Calculations on the reaction O-H* + Hf(NMe2)4 → O-Hf(NMe2)3* + HNMe2 (Hf(NMe2)4 = tetrakis(dimethylamido)hafnium) at a full inhibitor layer of 1,3-diisopropylimidazol-2-ylidene (bound by IiPr + H* → C9H17N2*; 0.7 per nm²) on amorphous SiO2 with 4.1 OH per nm² (1.45 nm² cell) with r²SCAN+rVV10 (remark: not checked against measurements; from a constrained structure, not a true saddle; one patch of a glass that a learned potential made; the slab has a lower form) yield a transition-state energy (relative to the separated reactants) of -1.12 eV and an activation barrier (from the adsorbed state) of 0.39 eV.